Calculated properties

ωB97M-V/SMD//B3LYP-D4 with no outer waters gives the [Ca(C$_{2}$H$_{7}$O$_{7}$P$_{2}$)(H$_{2}$O)$_{5}$]⁺ cation in water (distorted pentagonal bipyramidal, singlet, ligand bound by 2 phosphoryl O, protonated at alcohol O and phosphoryl O ×3; ligand, in any protonation state: 1-hydroxyethane-1,1-diphosphonate) a Ca–O (ligand phosphoryl) Wiberg bond order of 0.07 and a Ca–OH2 Wiberg bond index of 0.06.